First-principles data

crystal & functional & remark & Schottky barrier Φ_n [eV] & Schottky barrier Φ_p [eV] \\
\hline
Sc3Si5 on AlSb(001) & r2SCAN with HSE06 band edges & this method failed a lab check: a barrier's change between two contacts on one III–V crystal; this method failed a lab check: a barrier's change between two nitrides or other such compounds on Si or Ge & 0.73 & 0.85 \\